Calculations on 1T-titanium diselenide (at 4 GPa) with PBE+D3(BJ) yield a minimum optical phonon frequency ω_min at the Γ point (imaginary modes negative) of 147.3 cm^-1.
With PET-MAD-S 1.6 (machine-learned potential), we obtain for alpha-Ta2C in P-3m1 (+2.4% biaxial strain in the (0001) plane) a minimum optical phonon frequency ω_min at the Γ point (imaginary modes negative) of 103.8 cm^-1.
With PET-OMat-S (machine-learned potential), we obtain for InGaPAs in R3m (+1.5% uniaxial strain along [0001], other dimensions held) a minimum optical phonon frequency ω_min at the Γ point (imaginary modes negative) of 56.81 cm^-1.
With MACE-MPA-0 (machine-learned potential), we obtain for AgInFe4O8 in No. 216 (remark: not the ground state) a minimum optical phonon frequency ω_min at the Γ point (imaginary modes negative) of 83.49 cm^-1.
With MACE-MPA-0 (machine-learned potential), we obtain for Ga5NSb4 in No. 44 a minimum optical phonon frequency ω_min at the Γ point (imaginary modes negative) of -73.01 cm^-1.
Calculations on W2MoN3 in No. 187 (biaxial ε∥ = +2%, (0001) plane) with GGA-PBEsol yield a minimum optical phonon frequency ω_min at the Γ point (imaginary modes negative) of 78.19 cm^-1.
Calculations on ordered Sc0.5Al0.5N in No. 156 (cell parameters taken from GaAlN2) with GGA-PBE yield a minimum optical phonon frequency ω_min at the Γ point (imaginary modes negative) of 61.27 cm^-1, a direction-averaged optical dielectric constant of 5.738, an isotropically averaged refractive index n(λ → ∞) of 2.396 and a ne − no of -0.040.
Calculations on lonsdaleite germanium (at 3 GPa) with Tersoff (force field) yield a minimum optical phonon frequency ω_min at the Γ point (imaginary modes negative) of 111.7 cm^-1.
Calculations on a two-dimensional (2D) nanosheet of InGaSSe (in-plane εxx = εyy = +1.5%) with SCAN yield a minimum optical phonon frequency ω_min at the Γ point (imaginary modes negative) of 51.81 cm^-1.
Calculations on PbCdSSe in No. 25 with PET-OMat-S (machine-learned potential) yield a minimum optical phonon frequency ω_min at the Γ point (imaginary modes negative) of 39.28 cm^-1.
Calculations on GeS in R3m with GGA-PBE yield a minimum optical phonon frequency ω_min at the Γ point (imaginary modes negative) of 125.2 cm^-1.
With SCAN, we obtain for HfNiSi in No. 216 (ε_[001] = +2.25%, uniaxial) a minimum optical phonon frequency ω_min at the Γ point (imaginary modes negative) of 234.8 cm^-1.
Calculations on O1-NiO2 in P-3m1 (+0.75% biaxial strain in the (0001) plane) with PBE+D3(BJ) yield a minimum optical phonon frequency ω_min at the Γ point (imaginary modes negative) of 475.9 cm^-1.
Calculations on Ga3In2PAs4 in R3m with PET-OMat-S (machine-learned potential) yield a minimum optical phonon frequency ω_min at the Γ point (imaginary modes negative) of 34.02 cm^-1.
Calculations on wurtzite indium phosphide with GFN1-xTB (tight binding) yield a minimum optical phonon frequency ω_min at the Γ point (imaginary modes negative) of 46.34 cm^-1.
With r²SCAN, we obtain for SnSi3C4 in P-43m (-0.8% uniaxial strain along [111]) a minimum optical phonon frequency ω_min at the Γ point (imaginary modes negative) of 228.2 cm^-1, a direction-averaged optical dielectric constant of 7.322 and an isotropically averaged refractive index n(λ → ∞) of 2.706.